Calculated properties

Calculations on diffusion of the pair of substitutional P and a vacancy on Ru sites along the Σ7 (321)[-111] symmetric tilt grain boundary in CsCl-type RuAl with r²SCAN (remark: not checked against measurements; the defect's lowest form includes an antisite, and might come apart) yield a defect segregation energy, E_seg, from the RuAl bulk to the boundary (negative for attraction) of -2.76 eV.